Calculated properties

Calculations on Fe substituting for Pt (next to 6 Zn) in La2Pt5Zn5 (Pmmm) (1 in 10) with mTASK yield a N(E) within ~0.4 eV of EF of 0.423 states/eV per atom, a degree of spin polarisation around EF of -7.36 %, a net spin magnetisation per cell of 3.38 μ_B and a largest on-site spin moment of 3.373 μ_B.
Calculations on P substituting for S in La3Bi2S (P-3m1) (1 in 4) with DFT-PBEsol yield a N(E) within ~0.4 eV of EF of 0.353 states/eV per atom.
Calculations on Sn₃Ga₂InAg₂ (C222) with DFT-HSE06 (remark: doubtful: it relaxed to a cell whose proportions differ from the given one's by over 8%) yield a N(E) within ~0.4 eV of EF of 0.353 states/eV per atom and an enthalpy of mixing ΔH_mix from the C222 end members Ag₂In₃Sn₃ and Ag₂Ga₃Sn₃ of -1.328 meV per atom.
With rSCAN, we obtain for the point defect Al_As (next to 6 Os and 3 Zr) in OsZrAs (P31m) (1 in every 9 substituted) (remark: doubtful: the cells may differ in a second way, such as a distortion that only some of them made, so their differences needn't come from the stated change) a N(E) within ~0.4 eV of EF of 0.414 states/eV per atom.
With DFT-HSE06, we obtain for the point defect In_Ag in AgRh₂Ba₄ (I-42d) (1 in every 4 substituted) a N(E) within ~0.4 eV of EF of 0.402 states/eV per atom.
Calculations on TiHf₅C₂N₄ (P-3m1) with HSEsol yield a N(E) within ~0.4 eV of EF of 0.185 states/eV per atom.
With OFR2, we obtain for Zn₃AuMg₂ (R-3m) a N(E) within ~0.4 eV of EF of 0.252 states/eV per atom.
Calculations on the point defect V_Te[0] (site 1 of 2) in Y₆Si₂PTe₃ (C2/m) (36-atom simulation cell) with DFT-r2SCAN yield a N(E) within ~0.4 eV of EF of 0.302 states/eV per atom.
With HISS, we obtain for the point defect Ir_Ga[0] (site 1 of 2) in Ga₂Ir₄ScMg (P4/mmm) (32-atom simulation cell) a N(E) within ~0.4 eV of EF of 0.177 states/eV per atom.
Calculations on AlW₄Nb₅ (P4/mmm) with optPBE-vdW yield a N(E) within ~0.4 eV of EF of 0.646 states/eV per atom.
With HISS, we obtain for Al₂CuNiPt₂Ti₂ (P-4m2) a N(E) within ~0.4 eV of EF of 0.366 states/eV per atom.
With DFT-HSE06, we obtain for Mo substituting for Sc in ScZrS (P4/nmm) (1 in 8) a N(E) within ~0.4 eV of EF of 0.514 states/eV per atom.
With DFT-HSE06, we obtain for the point defect Cl_Cu[0] in Cu₄La₅P₄O₄Cl₂ (I4/mmm) (38-atom simulation cell) (remark: doubtful: the cell, or its vacuum, may be too small for this result) a N(E) within ~0.4 eV of EF of 0.129 states/eV per atom.
Calculations on Cu substituting for Pt in Pt2NiGa (P4/mmm) (1 in 16) with DFT-PBEsol yield a N(E) within ~0.4 eV of EF of 0.815 states/eV per atom.
With DFT-HSE06, we obtain for Ni₂La₂GeAs (P-6m2) a N(E) within ~0.4 eV of EF of 0.415 states/eV per atom.
Calculations on a neutral Mg vacancy in Ca2Mg3Zn (P63/mmc) (36-atom cell) with DFT-r2SCAN yield a N(E) within ~0.4 eV of EF of 0.558 states/eV per atom.